{"formula": "O_i at the asymmetric 70° GB (10 -6 -4 1)/(8 -6 -2 -9), hcp Ru", "case": "site ranked 2 of 137 from the most stable by a learned potential, 0.99 solute atoms per nm²", "xc": "r2SCAN meta-GGA", "smallest distance between an oxygen atom and any ruthenium atom [Å]": 1.97, "Bader-analysis charge state of the oxygen solute (negative = electrons gained) [e]": -0.98, "volume of the Voronoi polyhedron around the O solute [Å³]": 11.6}